Calculated properties

At the HISS level, vacant O site in amorphous In–Ga–Zn oxide (In:Ga:Zn = 2:1:1) (171-atom supercell, sample 2, EF at the CBM, referenced to ½O₂) (remark: a learned potential made the glass; not checked against measurements) shows a formation energy at the most stable site (charge +2) of 2.55 eV.
At the harmonic transition-state theory on r²SCAN+rVV10//rev-vdW-DF2 level, the reaction ZrBr4* + AlH3* → AlH3Br* + ZrBr3* on Al-terminated D023-ZrAl3(110) (remark: the same calculation in rev-vdW-DF2 missed its lab check on barriers; the barrier may be too low, as DFT didn't follow the whole path; a much lower path may exist) shows a log10 of the forward rate constant in s⁻¹ (200 °C, per site at unit coverages) of -3.5, a log10 of the forward rate constant in s⁻¹ (300 °C, per site at unit coverages) of -0.6, a log10 of the forward rate constant in s⁻¹ (400 °C, per site at unit coverages) of 1.3 and a log10 of the backward rate constant in s⁻¹ (300 °C, per site at unit coverages) of 5.5.
According to LDA, a bilayer of GaSe-type GaInS2 (S-Ga-In-S from the bottom) on PtSe2 in AbC CaaC stacking (anion positions in capital letters, lowest plane first, strained to remove the lattice mismatch) (remark: not checked against measurements) has an energy relative to AbC AbbA stacking of 85.87 meV per unit cell, an interlayer spacing between the facing atomic planes of 3.701 Å and an electrostatic potential step (vacuum above minus below) of -295.6 mV.
According to HSE06, Zn on the Al site complexed with a N monovacancy in w-AlN (charge +1, spin 1/2, about Cs symmetry, nucleus: Zn with 3 N at 1.95 to 1.97 Å, part of the defect, 3.38 Å from the atom with the most spin) has a quadrupole coupling eQVzz/h of ⁶⁷Zn of 60.6 MHz, a field-gradient asymmetry η of 0.07, a net spin on the atom (in its Voronoi cell) of 0.125 electrons, a net s spin on the atom (in its PAW sphere) of 0.001 electrons, a net p spin on the atom (in its PAW sphere) of 0.021 electrons and a net d spin on the atom (in its PAW sphere) of 0.008 electrons.
At the HSE06 level, Mn on the Ti site in anatase (TiO₂) (charge -1, spin 2, about D2d symmetry, nucleus: O with 2 Ti at 1.85 to 1.92 Å and 1 Mn at 2.02 Å, 2.02 Å from the atom with the most spin, mean of 4 alike) shows a net p spin on the atom (in its PAW sphere) of 0.013 electrons.
According to HSE06 on r²SCAN+rVV10 geometries, non-polar orthorhombic (Pbcn) HfO2 with Si on 6.25% of the cation sites and Sn on 6.25% of the cation sites (stress-free, one quasi-random Hf28Si2Sn2O64 cell) (remark: not checked against measurements) has a calculated band gap (counting any defect levels) of 5.9 eV.
According to PW6B95-D3(BJ)//ωB97X-D3(BJ), the gas-phase protolysis TaBr4Cl + HCl → TaBr3Cl2 + HBr (remark: the same calculation in ωB97M-V missed its lab check on activation energies) has an activation enthalpy at 298 K (from separated reactants, singlet path) of 12.0 kJ/mol.
At the r²SCAN on HSE06 geometries level, Pb on the Ga site in beta-Ga₂O₃ (charge 0, spin 1/2, on the Ga site with 6 O at a mean 2.00 Å, about Cs symmetry, nucleus: Pb with 6 O at 2.19 to 2.35 Å, part of the defect and with the most spin) (remark: this charge is never the stable one) shows a net spin on the atom (in its Voronoi cell) of 0.275 electrons.
According to rev-vdW-DF2, an ordered monolayer of the sulfonic acid C4H10O3S (R-SO3H → RSO3* + H*, R = butyl, H* on a surface anion) on bare GaN(10-10) (remark: not checked against measurements; a small difference, which magnifies errors) has a reaction energy per added molecule (on going from 2.43 to 3.04 per nm², negative if favourable) of -4.5 eV and a reaction energy per added molecule (on going from 3.04 to 4.06 per nm², negative if favourable) of -2.5 eV.
At the TASK on r²SCAN geometries level, 3C-SiC (F-43m) with In on 3.12% of the Si sites (1.5×10²¹ cm⁻³) (periodic array of neutral dopants, at the undoped r2SCAN lattice, no spin-orbit coupling) (remark: not checked against measurements; its carriers are neither clearly free nor bound) shows a magnetic moment on In's neighbors of 0.20 μB.
According to PBEsol ΔSCF on r²SCAN+rVV10 geometries, a Si atom (in ClH2Si; bonded to 2 H and Cl, and to 2 Cu of the surface) of reacted SiH2Cl2 (split into ClH2Si (on Cu) and Cl (on Cu)) on bare (100)-oriented copper surface (areal coverage of 0.99 per square nanometer) (remark: its lab check passed, but had no case like this; other products may be lower) has a core-level Si 2p3/2 binding energy (from the Fermi level, calibrated to one measured line) of 100.42 eV.
At the rev-vdW-DF2 on r²SCAN+rVV10 geometries level, the reaction Zn-O + H2 → Zn-H + H-O of one molecule with one Zn-O bond in amorphous Zn2SiO4 (mean over 3 typical bonds) (remark: the same calculation in r2SCAN+rVV10 missed its lab check on reaction energies; a learned potential made the glass; the search is unsure in glasses with a metal; reducing the cations instead may be far more favourable) shows a reaction energy (from the free gas and the empty glass, negative if favourable) of 1.54 eV.
At the optB86b-vdW on r²SCAN geometries level, Au impurity in Mo₃Si in Pm3̄n (chemical potentials bounded by the elemental phases or spontaneous vacancy formation, competing compounds not considered) (remark: the same calculation in r2SCAN missed its lab check; this route is in doubt) shows an equilibrium activation energy of diffusion by Mo vacancies, from its most stable site (Mo-rich) of 5.78 eV and an equilibrium activation energy of diffusion by Mo vacancies, from its most stable site (Si-rich) of 3.74 eV.
At the harmonic transition-state theory on optB88-vdW//rev-vdW-DF2 level, the reaction H2O2* → 2 OH* on Mo(110) precovered with 2.7 CH2CHCH2 per nm² (1.12 nm² cell) (remark: the same calculation in rev-vdW-DF2 missed its lab check on clean surfaces' barriers; no saddle, as the path falls straight to the products; may be too fast, as any rise to the separated fragments isn't counted; a reactant or product has no intact minimum) shows a log10 of the backward rate constant in s⁻¹ (300 °C, per site at unit coverages) of -30.7.
At the r2SCAN level, Si on C's site near the interface of SiO2 on 4H-SiC(1-100) (5.6 Å into the 4H-SiC from interface 2, at a site bonded to 4 Si) (remark: one site in one model; the same calculation in HSE06 missed its lab check) shows a transition level above valence band of 4H-SiC (+1/0) of 0.12 eV.
According to r²SCAN+rVV10, Sr- and Mo-codoped o-ZrO₂ (Pca2₁), Sr at 6.25% and Mo at 6.25% of the cation sublattice (fully relaxed, one Zr₂₈Sr₂Mo₂O₆₄ SQS, uniform shift-across (SA) switching path through Pbcm, O passing through the cation planes) (remark: this method missed its lab check; real films switch at far lower fields) has an intrinsic coercive field from the path's steepest slope (forward) of 13.1 MV/cm and an intrinsic coercive field from the path's steepest slope (backward) of 12.3 MV/cm.
At the LAK on r²SCAN geometries level, an O atom (bonded to 2 In and 1 Zn; 3.08 Å from the defect) at an O vacancy (charge +2; the missing O was bonded to 1 In, 1 Ga and 1 Zn; nearest metals Ga at 2.2 Å, In at 2.5 Å, Zn at 2.6 Å, In at 3.1 Å and Ga at 3.5 Å) in non-crystalline In–Ga–Zn oxide with [In]:[Ga]:[Zn] = 3:2:1 (remark: such values missed their lab check; a learned potential made the glass) shows a quadrupole coupling C_Q of ¹⁷O of 3.58 MHz.
At the r²SCAN molecular dynamics level, one impact of a neutral 15 eV Ar atom on bare amorphous Al2O3 (incident along the normal, aimed at a point 0.1 Å from the highest atom, which is O, on a line that passes 0.10 Å from O at the top and 1.49 Å from Al 0.5 Å below the top, slab at 0 K) (remark: not checked against measurements; one trajectory, not a mean; a learned potential made the glass) shows a number of the slab's bonds left broken (between the atoms that remain, after relaxing) of 3 and a number of new bonds in the slab (between the atoms that remain, after relaxing) of 6.
At the r2SCAN level, an O atom (bonded to 4 In; 3.10 Å from the defect) at an O vacancy holding one H (charge -1; as H on metal; the missing O was bonded to 3 In; nearest metals In at 2.0 Å, In at 2.1 Å, In at 2.3 Å, In at 3.1 Å and In at 3.3 Å) in non-crystalline In–Ga–Zn oxide with [In]:[Ga]:[Zn] = 4:1:1 (remark: such values missed their lab check; a learned potential made the glass; metals trap two of the electrons, and in HSE06 such forms are almost never as stable as charge +1; includes a lasting rearrangement of the glass) shows a quadrupole coupling C_Q of ¹⁷O of 1.50 MHz and a field-gradient asymmetry η of 0.47.
At the r2SCAN level, a Zn atom (bonded to 4 O; 3.60 Å from the defect) at an O vacancy with one H 2.9 Å away (charge -1; as H on metal; the missing O was bonded to 1 In and 3 Zn; the metals nearest to the vacant site are Zn at 1.5 Å, Zn at 1.6 Å, Zn at 1.9 Å, In at 2.7 Å and In at 2.9 Å) in indium zinc oxide (amorphous, 1 In per 2 Zn) (remark: such values missed their lab check; a learned potential made the glass; metals trap two of the electrons, and in HSE06 such forms are almost never as stable as charge +1) shows a quadrupole coupling C_Q of ⁶⁷Zn of 13.5 MHz and a field-gradient asymmetry η of 0.55.
At the ωB97M-V//ωB97X-D3(BJ) level, the gas-phase dissociation Mg(OH)(hfac)⁻ → Mg(OH)⁻ + hfac (hfac: hexafluoroacetylacetonato) (remark: not checked against measurements) shows a dissociation energy at 0 K of 6.18 eV.
At the DD-PBE0 on HSE06 geometries level, a Pt substitutional complexed with a Li interstitial in Si-I (charge 0, spin 1/2, about C1 symmetry, nucleus: Si with 4 Si at 2.35 to 2.36 Å, 5.96 Å from the atom with the most spin, mean of 2 alike) (remark: the ground state is unsure) shows a net spin on the atom (in its Voronoi cell) of 0.031 electrons.
According to PBEsol on r²SCAN geometries, In impurity in CoSi₂ in Fm3̄m (chemical potentials bounded by the elemental phases or spontaneous vacancy formation, competing compounds not considered) (remark: not checked against measurements) has an equilibrium activation energy of diffusion as an interstitial, from its most stable site (Co-rich) of 4.37 eV and an equilibrium activation energy of diffusion as an interstitial, from its most stable site (Si-rich) of 3.50 eV.
At the B3LYP-D4/C-PCM level, the intermediate in the aqueous cleavage of the Si-O bond of Si(CH=CH2)(CH3)2-OSiH3 (a cluster model of a silylated oxide or low-k film) by water (helped by H3PO4) (3 further explicit waters, etchant at 1 mol/L, associative path; at this point: adduct) shows a Si-O distance (bond to the leaving group) of 2.060 Å.
At the r2SCAN level, a C antisite on the Si site complexed with Ga on the Si site in 4H-SiC in P6₃mc (4H polytype, charge -1, Cs symmetry, atom: the defect's C, with 4 C as neighbours) shows a single-atom (Einstein) wavenumber (stiffest axis, with all other atoms held) of 727 cm-1, a single-atom (Einstein) wavenumber (middle axis, with all other atoms held) of 680 cm-1 and a single-atom (Einstein) wavenumber (softest axis, with all other atoms held) of 675 cm-1.
According to optB88-vdW//rev-vdW-DF2, CH₂OH adsorbed on the MeCp-precovered Ir(111) surface (1.9 MeCp/nm²) (surface cell area 1.61 nm²) (remark: the same calculation in rev-vdW-DF2 missed its lab check on clean surfaces) has a formation energy (against CH4(g), H2O(g) and H2(g)) of 0.91 eV.
According to r²SCAN+rVV10, initially clean Rh(100) after adsorption of 10.5 S atoms per nm² (1.15 nm² surface cell) (remark: a rebuilt layer, which a real surface needn't reach; its electronic state is in doubt; r2SCAN+rVV10's magnetism here may be an artefact) has a mean Bader charge before the modification (surface Rh bonded to 2 S of the added atoms) of -0.02 e, a mean Bader charge after the modification (surface Rh bonded to 2 S of the added atoms) of 0.15 e, a mean length of the intact back bonds to Rh before the modification (surface Rh bonded to 2 S of the added atoms) of 2.657 Å and a mean length of the intact back bonds to Rh after the modification (surface Rh bonded to 2 S of the added atoms) of 2.730 Å.
At the r²SCAN+rVV10 level, Mo_3 cluster on the clean m-ZrO₂(1̄11) surface (most stable 3D or vertical isomer) shows a shortest Mo-Mo distance within the cluster of 2.19 Å, a shortest distance to a surface O atom of 2.10 Å, a net Bader charge on the cluster of 0.54 e, a net Hirshfeld spin moment on the cluster of 0.2 μB and an adhesion energy against the free cluster frozen in this shape (positive if bound) of 4.02 eV.
At the HSE06 on r²SCAN+rVV10 geometries level, layered hexagonal (held flat) AlN with O on 6.25% of the anion sites and compensating vacancies on 2.08% of the cation sites (clamped to the wurtzite phase's (0001) plane at -3% biaxial strain, Al47N45O3 cell) (remark: not checked against measurements) shows a highest filled level relative to the wurtzite film's (aligned at the anions) of 0.55 eV and a lowest empty level relative to the wurtzite film's (aligned at the anions) of 0.63 eV.
According to LAK on r²SCAN geometries, an O atom (bonded to 2 In and 1 Ga at 1.82 to 2.13 Å) in non-crystalline In–Ga–Zn oxide with [In]:[Ga]:[Zn] = 2:3:1 (defect-free quenched configuration #6) (remark: such values missed their lab check; a learned potential made the glass) has a quadrupole coupling C_Q of ¹⁷O of 4.00 MHz.
According to HSE06, La replacing Hf in the TiN(001)/m-HfO₂(010)/TiN(001) stack with 3.7 additional O per square nanometre (within the monoclinic HfO₂ layer, d = 5.9 Å from the electrode's outermost plane, interface 1, 7 O neighbours, 9.4×10¹³ cm^-2) (remark: one site in one model; a hybrid's energy for a metal is a doubtful reference; not checked against measurements) has a formation energy at the electrode's Fermi level (against double hcp La and hcp Hf) of 1.59 eV.
At the RPBE//rev-vdW-DF2 level, TaI₅ adsorbed on the Al-terminated Al₃Ta(110) surface pre-covered by 5.7 I nm⁻² (surface cell area 1.4 nm²) (remark: the same calculation in rev-vdW-DF2 missed its lab check on clean surfaces) shows an adsorption energy (negative if bound) of 0.41 eV.